Calculated properties

1. carborundum (#216), substitutional Mg on the Si site at the C core of the Lomer edge dislocation, Burgers vector 1/2⟨110⟩, line along ⟨110⟩, glide plane (001), core structure: 5/7 ring, one defect per 12.3 Å of line: DFT (r2SCAN) (remark: the crystal between the cell's cores is strongly sheared) nearest-neighbor distance of Mg at the dislocation core, charge state -1 2.22 Å, Löwdin charge on Mg at the dislocation core in charge state -1 1.52 e, Hirshfeld moment on the Mg atom at the dislocation core (q = -1) 0.05 μ_B, core-centre distance of the minimum-energy site, charge -1 3.0 Å, excess Voronoi volume, in the undecorated dislocation core, of the lowest-energy site for defect charge -1 19.8 %